DFT results

When a (011)-oriented orthorhombic NdGeSi surface (space group Imma) (Nd termination above Si) is calculated with r2SCAN, the direction-averaged surface stress (tensile positive) is 0.8 N/m. We ran r2SCAN+rVV10 with HSE06 band edges on a Se$_{\mathrm{As}}$ center in α-As$_2$Se$_3$ (site 4e at 0.37 0.2 0.76) and found that its no. of unpaired electrons for defect charge +1 is 0.00, its no. of unpaired electrons for defect charge 0 is 1 and its no. of unpaired electrons for defect charge -1 is 0.00.